When trigonal PbCl2 (space group P-3m1, no. 164) is calculated with HSE06+D3, the computed band gap is 3.6 eV. As measured, PbCl2 (orthorhombic, Pnma) has a band gap of 4.86 eV (5 K, from n=1 and n=2 excitons, assumed hydrogenic, exciton series).
We ran r2SCANh on TlCuSc2Se4 (space group R3m) and found that its computed band gap is 1.4 eV.